Computed values

When the reaction Ga (adatom) + Al (top layer) → Ga (top layer) + Al (adatom) (incorporation of an adatom) on adsorbate-free AlAs(110) (1.36 nm² cell) is calculated with r2SCAN+rVV10 (remark: not checked against measurements; includes a rearrangement of the surface), the incorporation energy (negative if favourable) is 0.67 eV. We ran HSE06-D3(BJ)//r2SCAN+rVV10 on the reaction Te (adatom) + Sb (top layer) → Te (top layer) + Sb (adatom) (incorporation of an adatom) on clean Si(001)-2×1, with its top layer of Sb (2.36 nm² cell) (remark: not checked against measurements) and found that its incorporation energy (negative if favourable) is 0.72 eV. We ran rev-vdW-DF2//r2SCAN+rVV10 on the reaction Te (adatom) + Si (top layer) → Te (top layer) + Si (adatom) (incorporation of an adatom) on clean Si(001) 2×1 (2.36 nm² cell) (remark: not checked against measurements) and found that its incorporation energy (negative if favourable) is 0.32 eV. When the reaction Mg (adatom) + In (top layer) → Mg (top layer) + In (adatom) (incorporation of an adatom) on adsorbate-free InN(11-20) (1.40 nm² cell) is calculated with HSE06-D3(BJ)//r2SCAN+rVV10 (remark: not checked against measurements), the incorporation energy (negative if favourable) is -1.24 eV. We ran RPBE//r2SCAN+rVV10 on the reaction In (adatom) + Ga (top layer) → In (top layer) + Ga (adatom) (incorporation of an adatom) on clean GaAs(110) (1.35 nm² cell) (remark: not checked against measurements) and found that its incorporation energy (negative if favourable) is 0.46 eV. When the reaction Zn (adatom) + Ga (top layer) → Zn (top layer) + Ga (adatom) (incorporation of an adatom) on adsorbate-free GaN(11-20) (1.14 nm² cell) is calculated with HSE06-D3(BJ)//r2SCAN+rVV10 (remark: not checked against measurements), the incorporation energy (negative if favourable) is 0.34 eV. We ran rev-vdW-DF2//r2SCAN+rVV10 on the reaction In (adatom) + Si (top layer) → In (top layer) + Si (adatom) (incorporation of an adatom) on clean Si(001)-2×1, strained by −1.5% in its plane (2.29 nm² cell) (remark: not checked against measurements) and found that its incorporation energy (negative if favourable) is 0.72 eV. When the reaction Sc (adatom) + Ga (top layer) → Sc (top layer) + Ga (adatom) (incorporation of an adatom) on adsorbate-free GaN(10-10) (1.32 nm² cell) is calculated with RPBE//r2SCAN+rVV10 (remark: not checked against measurements), the incorporation energy (negative if favourable) is -1.68 eV. We ran HSE06-D3(BJ)//r2SCAN+rVV10 on the reaction Pb (adatom) + Ge (top layer) → Pb (top layer) + Ge (adatom) (incorporation of an adatom) on clean Si(001)-2×1, with its top layer of Ge (2.36 nm² cell) (remark: not checked against measurements) and found that its incorporation energy (negative if favourable) is 0.35 eV. We ran rev-vdW-DF2//r2SCAN+rVV10 on the reaction P (adatom) + Si (top layer) → P (top layer) + Si (adatom) (incorporation of an adatom) on adsorbate-free Si(001)-(2×1) strained biaxially by −3.0% in the surface plane (2.22 nm² cell) (remark: not checked against measurements) and found that its incorporation energy (negative if favourable) is -0.46 eV. We ran RPBE//r2SCAN+rVV10 on the reaction Ge (adatom) + Si (top layer) → Ge (top layer) + Si (adatom) (incorporation of an adatom) on adsorbate-free Si(001)-(2×1) strained biaxially by −3.0% in the surface plane (2.22 nm² cell) (remark: not checked against measurements) and found that its incorporation energy (negative if favourable) is 0.09 eV. We ran HSE06-D3(BJ)//r2SCAN+rVV10 on the reaction As (adatom) + Sb (top layer) → As (top layer) + Sb (adatom) (incorporation of an adatom) on clean Si(001)-2×1, with its top layer of Sb (2.36 nm² cell) (remark: not checked against measurements) and found that its incorporation energy (negative if favourable) is -0.49 eV. We ran rev-vdW-DF2//r2SCAN+rVV10 on the reaction Sb (adatom) + Si (top layer) → Sb (top layer) + Si (adatom) (incorporation of an adatom) on clean Si(001) 2×1 (2.36 nm² cell) (remark: not checked against measurements) and found that its incorporation energy (negative if favourable) is -0.28 eV. We ran r2SCAN+rVV10 on the reaction In (adatom) + As (top layer) → In (top layer) + As (adatom) (incorporation of an adatom) on clean Si(001)-2×1 whose outermost atomic layer is As (2.36 nm² cell) (remark: not checked against measurements) and found that its incorporation energy (negative if favourable) is 0.42 eV. When the reaction Sn (adatom) + As (top layer) → Sn (top layer) + As (adatom) (incorporation of an adatom) on clean Si(001)-2×1 whose outermost atomic layer is As (2.36 nm² cell) is calculated with r2SCAN+rVV10 (remark: not checked against measurements), the incorporation energy (negative if favourable) is 0.98 eV. We ran RPBE//r2SCAN+rVV10 on the reaction N (adatom) + Si (top layer) → N (top layer) + Si (adatom) (incorporation of an adatom) on clean Si(001) 2×1 (2.36 nm² cell) (remark: not checked against measurements) and found that its incorporation energy (negative if favourable) is -0.38 eV. We ran rev-vdW-DF2//r2SCAN+rVV10 on the reaction C (adatom) + As (top layer) → C (top layer) + As (adatom) (incorporation of an adatom) on clean Si(001)-2×1, with its top layer of As (2.36 nm² cell) (remark: not checked against measurements) and found that its incorporation energy (negative if favourable) is -0.69 eV. When the reaction Ga (adatom) + Sb (top layer) → Ga (top layer) + Sb (adatom) (incorporation of an adatom) on clean Si(001)-2×1, with its top layer of Sb (2.36 nm² cell) is calculated with rev-vdW-DF2//r2SCAN+rVV10 (remark: not checked against measurements), the incorporation energy (negative if favourable) is 0.24 eV. When the reaction Ga (adatom) + Si (top layer) → Ga (top layer) + Si (adatom) (incorporation of an adatom) on clean Si(001) 2×1 (2.36 nm² cell) is calculated with RPBE//r2SCAN+rVV10 (remark: not checked against measurements), the incorporation energy (negative if favourable) is 0.30 eV. When the reaction Sn (adatom) + Si (top layer) → Sn (top layer) + Si (adatom) (incorporation of an adatom) on clean Si(001) 2×1 (2.36 nm² cell) is calculated with r2SCAN+rVV10 (remark: not checked against measurements), the incorporation energy (negative if favourable) is 0.19 eV. When the reaction Sb (adatom) + P (top layer) → Sb (top layer) + P (adatom) (incorporation of an adatom) on clean InP(110) (1.47 nm² cell) is calculated with RPBE//r2SCAN+rVV10 (remark: not checked against measurements; includes a rearrangement of the surface), the incorporation energy (negative if favourable) is 0.36 eV. When the reaction Te (adatom) + Ge (top layer) → Te (top layer) + Ge (adatom) (incorporation of an adatom) on clean Ge(001) 2×1 (2.56 nm² cell) is calculated with rev-vdW-DF2//r2SCAN+rVV10 (remark: not checked against measurements), the incorporation energy (negative if favourable) is -0.33 eV. We ran ωB97M-V//r2SCAN+rVV10 on the reaction Ge (adatom) + Al (top layer) → Ge (top layer) + Al (adatom) (incorporation of an adatom) on adsorbate-free AlN(10-10) (1.23 nm² cell) (remark: not checked against measurements) and found that its incorporation energy (negative if favourable) is 1.07 eV. We ran RPBE//r2SCAN+rVV10 on the reaction Al (adatom) + Si (top layer) → Al (top layer) + Si (adatom) (incorporation of an adatom) on clean Si(001)-2×1 (2.36 nm² cell) (remark: not checked against measurements) and found that its incorporation energy (negative if favourable) is 0.01 eV.